Computed values

PBE0-D3(BJ)//ωB97X-D3(BJ) predicts that O-atom loss on electron ionization of gaseous RuO(OH) (products: Ru(OH)⁺ + O + 2 e⁻) (remark: not checked against measurements; a ground state's spin is unsure) has a thermochemical threshold Eth(0 K) of 12.64 eV.